Formula & System & Theory & Remark & TS distance between the Al and Cl atoms that become bonded [Å] & TS bond length r(Al–Rh), shortest of 3 bonds broken in the reaction [Å] & TS bond length r(Al–Rh), longest of 3 bonds broken in the reaction [Å] & TS bond length r(Cl–Rh), shortest of 3 bonds broken in the reaction [Å] & TS bond length r(Cl–Rh), longest of 3 bonds broken in the reaction [Å] & Transition-state interatomic distance of the C–Rh bond broken in the reaction [Å] \\
\hline
pristine Rh(111) surface & reaction Cl* + AlMe2* → AlMe2Cl (ligand's removal by a reducing agent's fragment; following AlMe2Cl → AlMe2* + Cl*; the grafted Al is bonded to three Rh of the surface), surface supercell of 0.99 nm² & r2SCAN+rVV10 & r2SCAN+rVV10's magnetism here may be an artefact & 2.63 & 2.47 & 2.52 & 2.69 & 4.36 & 2.16 \\